Calculated properties

Compound, System, Functional, Remark, Result
bare W(110), "MoCl5 adsorbed on a full inhibitor layer of 1,3-dimethylimidazol-2-ylidene (bound by IMe → C5H7N2* + ½ H2; 3.4 per nm²), less one molecule per cell,, 1.48 nm² cell, gas at 10 Pa", transition-state theory on rev-vdW-DF2//r2SCAN+rVV10, not checked against measurements; with estimated vibrations, "log10 of the equilibrium site occupancy (fraction of sites) by the intact molecule at 400 °C, neglecting reactions 0.0"
OH-terminated amorphous Al₂O₃ (7.2 OH nm⁻²), "MoOF4 adsorbed on a full inhibitor layer of bis(dimethylamino)dimethylsilane (bound by SiMe2(NMe2)2 + H* → SiC4H12N* + C2H7N; 1.8 per nm²), in-plane cell area 1.11 nm², pressure of the gas 10 Pa", transition-state theory on rev-vdW-DF2//r2SCAN+rVV10, not checked against measurements; one patch of a glass that a learned potential made; the slab has a lower form; with estimated vibrations, "log10 of the equilibrium site occupancy (fraction of sites) by the intact molecule at 400 °C, neglecting reactions -5.8"
bare TiN(100) surface, "(cyclopentadienyl)indium adsorbed, in-plane cell area 1.16 nm², pressure of the gas 10 Pa", transition-state theory on rev-vdW-DF2//r2SCAN+rVV10, not checked against measurements; its electronic state is in doubt, "log10 of the equilibrium site occupancy (fraction of sites) by the intact molecule at 250 °C, neglecting reactions -6.4"
OH-terminated amorphous SiO₂ (4.1 OH nm⁻²), "(cyclopentadienyl)trimethoxohafnium adsorbed on a full inhibitor layer of bis(dimethylamino)dimethylsilane (bound by SiMe2(NMe2)2 + H* → SiC4H12N* + C2H7N; 2.1 per nm²), less one molecule per cell,, in-plane cell area 1.45 nm², pressure of the gas 10 Pa", transition-state theory on rev-vdW-DF2//r2SCAN+rVV10, not checked against measurements; one patch of a glass that a learned potential made; the reference layer relaxed to a lower form; the slab has a lower form; with estimated vibrations, "log10 of the equilibrium site occupancy (fraction of sites) by the intact molecule at 250 °C, neglecting reactions -7.8"